the adsorbed-state dissociation Al(N(CH<sub>3</sub>)<sub>2</sub>)(C<sub>2</sub>H<sub>5</sub>)* → Al(C<sub>2</sub>H<sub>5</sub>)* + N(CH<sub>3</sub>)<sub>2</sub>* on Al<sub>3</sub>Sc(111) terminated by both Al and Sc was studied in harmonic transition-state theory on rev-vdW-DF2 (remark: this method missed its lab check on barriers; the saddle has no imaginary mode on a rigid slab), where its log10 k<sub>fwd</sub> (s⁻¹) at 200 °C equals 6.1, its log10 k<sub>fwd</sub> (s⁻¹) at 300 °C equals 7.4, its log10 k<sub>fwd</sub> (s⁻¹) at 400 °C equals 8.3 and its log10 k<sub>b</sub> (s⁻¹ per site, unit coverages) at 300 °C equals 10.3.
Within optB88-vdW//rev-vdW-DF2, CCHCH(O)CHCHC* → CCHCHC(O)CHC* + H* on Ru(10-15) (remark: the same calculation in rev-vdW-DF2 missed its lab check) is found to have an activation energy (E<sub>a</sub>) relative to the adsorbed reactant state of 1.01 eV.
Within r²SCAN+rVV10, N<sub>2</sub>O adsorption on clean P4_2/mnm TiO<sub>2</sub>(110) (coverage 0.87 per nm², intact) is found to have an E<sub>def</sub>(surface) of 0.03 eV, an adsorbate deformation energy of 0.00 eV, an interaction energy of adsorbate and substrate frozen in their adsorbed geometries of -0.55 eV, a nonlocal correlation contribution to the adsorption energy (dispersion) of -0.20 eV, a ΔZPE_ads of 0.03 eV and a highest harmonic ν̃ of the adsorbate of 2349 cm^-1.
Within r²SCAN+rVV10, the etch step (*Si)SiH2(OH) + H2O(g) → *SiH + SiH2(OH)2(g) (H2O breaking the last Si-Si back bond) on hydrogen-terminated silicon (111) with one Si-H bond per top-layer atom (1.15 nm² cell) is found to have a Si-O distance at the transition state (a bond that the reaction forms) of 1.83 Å, a Si-H distance at the transition state (a bond that the reaction forms) of 2.27 Å, a scissile O–H bond length in the transition structure of 1.01 angstrom, a scissile Si–Si bond length in the transition-state geometry of 2.96 angstrom and a lower-bound value of the transition structure's imaginary frequency of 218 cm^-1.
Within r²SCAN+rVV10, the ligand transfer O* + CF4 → O-CF3* + F*, which hands F to a top Al atom (originally bonded to 3 O) on unmodified α-Al<sub>2</sub>O<sub>3</sub>(0001) surface (1.37 nm² cell) is found to have a Bader charge of the reacting O at the TS of -1.62 e, a Bader charge of the reacting Al at the TS of 2.59 e, a Bader charge of the reacting C at the TS of 2.62 e and a Bader charge of the reacting F at the TS of -0.86 e.
Within DD-RSH-CAM, silicon substituting for scandium in ordered Sc<sub>0.125</sub>Al<sub>0.875</sub>N in Cm, monoclinic (an ordered alloy) (remark: this method missed its lab check) is found to have a donor level (0/1+) above E<sub>v</sub> of 5.85 eV and a donor level (0/1+) below E<sub>c</sub> of 0.16 eV.
Within PBEsol on r²SCAN geometries, an excess Li atom in non-crystalline Ga<sub>2</sub>O<sub>3</sub> (charge +1, Fermi level at mid-gap, mean over cells' lowest sites) (remark: not checked against measurements; a learned potential made the glass) is found to have a formation energy in the Li-rich limit (bulk Li reference) of -3.45 eV and a solution energy relative to a free Li atom of -5.13 eV.
Ti8C5 in R-3m (r2SCAN structure) was studied in r²SCAN + Boltzmann transport with a constant mean free path (remark: this method missed its lab check; the bands' parts of the mean Hall coefficient nearly cancel, so unequal scattering could change even its sign), where its ordinary low-field Hall coefficient R<sub>H</sub> for B ∥ a at 295 K (negative for electrons) equals 3.57 ×10⁻¹⁰ m³/C, its normal Hall coefficient at 295 K in a weak magnetic field parallel to c (negative for n-type conduction) equals 3.45 ×10⁻¹⁰ m³/C and its ordinary ⟨R<sub>H</sub>⟩ (295 K, B → 0, orientation average) equals 3.53 ×10⁻¹⁰ m³/C.
the gas-phase dissociation NEtMe → CH3NCHCH3 + H (parent molecule: ethylmethylaminyl radical) was studied in ωB97M-V//ωB97X-D3(BJ) (remark: not checked against measurements), where its BDE at 0 K equals 1.26 eV.
Re on W's site in free-standing monolayer 2H-WSe2 was studied in r²SCAN+rVV10 with spin–orbit coupling (remark: such values missed their lab check), where its donor level (0/1+) above E<sub>v</sub> equals 0.75 eV, its donor level (0/1+) below E<sub>c</sub> equals 0.66 eV, its position of the +1/0 defect transition level relative to E<sub>vac</sub> equals -4.34 eV, its acceptor level (1-/0) above E<sub>v</sub> equals 1.50 eV, its acceptor level (1-/0) below E<sub>c</sub> equals -0.08 eV and its position of the 0/-1 defect transition level relative to E<sub>vac</sub> equals -3.59 eV.
Within HSE06-D3(BJ)//r²SCAN+rVV10, the reaction [C2H2N3]* + Mo(CO)6 → [C2H2N3]Mo(CO)5* + CO at a full inhibitor layer of 1,2,4-triazole (bound by triazole + OH* → C2H2N3* + H2O; 3.4 per nm²), less one molecule per cell, on amorphous SiO2 with 4.1 OH per nm² (1.45 nm² cell) (remark: not checked against measurements; from a constrained structure, not a true saddle; one patch of a glass that a learned potential made; the slab has a lower form) is found to have a transition-state energy referenced to the reactants at infinite separation of 0.74 eV and an E<sub>TS</sub> − E<sub>IS</sub>, with the adsorbed state as initial state (IS) of 1.47 eV.
Within LDA, wurtzite AlN doped with 33.3% Gd on the cation sites ((0001) film at -3% biaxial strain, one quasi-random Al32Gd16N48 cell, uniform polarization reversal through the layered hexagonal structure) is found to have a half of the polarisation reversal 2P_s along the c-axis of 125.7 μC/cm2.
NbNiB2 in Pnma (r2SCAN structure, axes b < a < c) was studied in PBEsol, where its ballistic conductance per unit area across the (001) plane equals 0.206 ×10¹⁵ S/m², its ballistic conductance per unit area across the (100) plane equals 0.435 ×10¹⁵ S/m², its ballistic conductance per unit area across the (010) plane equals 0.382 ×10¹⁵ S/m², its ballistic conductance per unit area across the (110) plane equals 0.366 ×10¹⁵ S/m², its ballistic conductance per unit area across the (101) plane equals 0.378 ×10¹⁵ S/m² and its ballistic conductance per unit area across the (011) plane equals 0.364 ×10¹⁵ S/m².
Within rev-vdW-DF2, the reaction Ir(acac)(CO)2* + O* → Ir(CH3C(O)CC(CH3)O)(CO)2* + OH* on Ir(111) precovered with 7.4 O per nm² (1.61 nm² cell, acac: acetylacetonate) (remark: this method missed its lab check on clean surfaces' barriers) is found to have a transition-state energy relative to the separately adsorbed reactants of 1.68 eV.
C<sub>2</sub>H<sub>6</sub>(ads) → 2 CH<sub>3</sub>(ads) on HfN(100) with Hf/N termination was studied in r²SCAN+rVV10//rev-vdW-DF2 (remark: the same calculation in rev-vdW-DF2 missed its lab check; the program warned about an electronic state), where its activation energy (E<sub>a</sub>) relative to the adsorbed reactant state equals 2.24 eV and its transition-state energy relative to the gas-phase reactant equals 1.84 eV.
Within r²SCAN+rVV10//rev-vdW-DF2, atomic Cl adsorbed on W(110) (remark: the same calculation in rev-vdW-DF2 missed its lab check) is found to have an adsorption energy ΔE<sub>ads</sub> (exothermic negative) of -4.44 eV and a ΔE<sub>f</sub> [HCl(g)/H<sub>2</sub>(g) reference] of -2.18 eV.
SiI* → I* + Si* on the Si-terminated C54-TiSi<sub>2</sub>(111) surface was studied in optB88-vdW//rev-vdW-DF2 (remark: not checked against measurements; the surface itself rearranges), where its energy of reaction with all species adsorbed separately equals -0.22 eV.
Within HSE06, iron substituting for gallium next to a hydrogen interstitial in gallium nitride GaN (charge 0, spin 2, about Cs symmetry, nucleus: Ga with 4 N at 1.93 to 1.95 Å, 3.24 Å from the atom with the most spin, mean of 2 alike) (remark: the isotropic part lacks core polarization) is found to have a gallium-69 hyperfine parameter along the principal axis of weakest coupling of 11.9 MHz, an intermediate-magnitude principal value of the ⁶⁹Ga hyperfine tensor of 12.6 MHz and a largest-magnitude principal value of the ⁶⁹Ga hyperfine tensor of 15.9 MHz.
Within r²SCAN on r²SCAN+rVV10 geometries, the reaction Si-H + HF → Si-F + H2 of one molecule with one Si-H bond in hydrogenated a-SiCN containing 39 atom % H (Si<sub>36</sub>N<sub>22</sub>C<sub>28</sub>H<sub>54</sub> supercell) (at one 1.49 Å bond picked as typical, with the attacked Si bonded to 1 H and 3 C, and the leaving H to 1 Si) (remark: the same calculation in r2SCAN+rVV10 missed its lab check on reaction energies; the glass is a bond-switching model) is found to have a reaction energy E<sub>rxn</sub> (w.r.t. the isolated molecule and bare glass, by-product outgassed, negative if downhill) of -1.47 eV.
An O atom (bonded to 1 In and 2 Zn; to 1 In and 3 Zn without the defect; 3.22 Å from the defect) at an O vacancy holding one H (charge -1; as H on metal; the missing O was bonded to 1 Ga and 2 Zn; nearest metals In at 1.6 Å, In at 1.8 Å, Zn at 1.9 Å, Zn at 3.5 Å and In at 3.6 Å) in amorphous mixed oxide of indium, gallium and zinc in the atomic proportions 5:1:3 was studied in LAK on r²SCAN geometries (remark: such values missed their lab check; a learned potential made the glass; it may ionize in a larger cell; metals trap two of the electrons, and in HSE06 such forms are almost never as stable as charge +1; the sign means little, as η is near 1), where its NQCC C_Q for ¹⁷O equals 4.17 MHz.
Within HISS, interstitial H near the interfaces of the HfO<sub>2</sub>/SiO<sub>2</sub>/Si(110) structure (1.7 Å into the amorphous SiO2 from interface 4, the lower (110) face of Si against SiO2, bonded to 1 O at charge +1, bonded to 2 Hf at charge -1, Fermi level at the VBM of Si, against H2 molecules) (remark: one site in one model; the H stays a proton, with its electrons on the stack's own atoms; a charge may be bound only by the small cell; not checked against measurements) is found to have a formation energy (q = 0) of 1.98 eV.
Within HSE06, interstitial oxygen in A-type La<sub>2</sub>O<sub>3</sub> (charge -1, spin 1/2, about C2h symmetry, nucleus: La with 8 O at 2.35 to 2.85 Å, 2.65 Å from the atom with the most spin, mean of 4 alike) (remark: this charge is never the stable one) is found to have a Voronoi atomic spin population ρ of -0.005 electrons, an atomic d spin population ρ<sub>d</sub> (PAW sphere) of -0.003 electrons and a f-projected spin magnetization within the atom's PAW sphere of -0.001 electrons.
a shorted capacitor of tetragonal (P4mm) PbTiO3 (001) between RuO2-ended SrRuO3(001) electrodes (21 cation planes thick, ending in PbO, cubic perovskite SrRuO3 strained to fit the film, abrupt single-domain model, planes counted from the interface that the polarization points away from) was studied in r²SCAN+rVV10 (remark: not checked against measurements), where its mean QTAIM charge of the cations in cation plane 19 equals 1.43 e, its mean QTAIM charge of the cations in cation plane 20 equals 2.29 e and its mean QTAIM charge of the cations in cation plane 21 equals 1.43 e.
Within ωB97M-V//ωB97X-D3(BJ), the gas-phase dissociation WO2(OMe)2⁻ → WO2(OMe)⁻ + OCH3 (remark: not checked against measurements) is found to have a fragmentation energy at 0 K of 3.39 eV.